First-principles data

| crystal | symmetry | system | theory | remark | result |
|---|---|---|---|---|---|
| beta-GeSe2 | P21/c | Br on Se's site, site 4e at 0.23 0.12 0.9 | r²SCAN+rVV10 with HSE06 band edges | - | zero-phonon transition energy for hole capture by the q = 0 defect 1.29 eV; structural relaxation energy after a defect of charge 0 captures a hole 0.80 eV; average phonon energy for hole capture in charge state 0 12 meV; lower bound to the Huang-Rhys S factor for hole capture at a centre in charge state 0 65.5; classical hole capture barrier from the configuration coordinate diagram (initial charge 0) 0.07 eV; PL peak position for radiative hole capture by the 0 charge state 0.49 eV |
| tetragonal SiSe2 | I-42d, No. 122 | B_Si | HSE06 | further charges may be stable | (0/−1) acceptor level above the valence band 0.62 eV; (0/−1) acceptor level below the conduction band 2.66 eV |